| Crystal | Space group | Method | Paramagnet's gap by DMFT [eV] | Mass enhancement by DMFT | Electronic heat capacity coefficient γ by DMFT, per formula unit [mJ/(mol K²)] | Largest instantaneous local moment along one axis by DMFT [μB] | Paramagnet's largest lasting local moment along one axis by DMFT [μB] |
|---|---|---|---|---|---|---|---|
| NbCrGe | P-62m, no. 189 | PBEsol+DMFT at 600 K with a fixed double counting, paramagnetic | 0.0 | 2.80 | 22.2 | 2.60 | 1.60 |